Calculated properties

NH2 adsorbed on Mo(110) precovered with 6.2 Br per nm², 1.12 nm² cell / rev-vdW-DF2 / d_min(N–Mo), adsorbate N to surface Mo 2.14 Å / maximum N-H bond length within the adsorbate 1.03 Å
SiMe3(NMe2) adsorbed on bare β-Mo2N(001), non-dissociative adsorption, θ = 0.69 nm⁻² / vdW-DF2 (remark: the surface is metastable, as it has a lower form) / d_min(N_ads-Mo_surf) 2.63 Å